According to DFT (r2SCAN), MnV₂Se₂S₂ in C2/m, No. 12 (600 K) has a third-order force as a percentage of the second-order force for classical thermal displacements of 24, a four-phonon share of heat-carrying phonon scattering in per cent of 14 and a 100 × κC/(κP + κC) of 13.
According to r2SCAN+rVV10, ordered MgSe₀.₇₅S₀.₂₅ in R3m, No. 160 (300 K) has a third-order force as a percentage of the second-order force for classical thermal displacements of 22, a four-phonon share of heat-carrying phonon scattering in per cent of 14 and a 100 × κC/(κP + κC) of 1.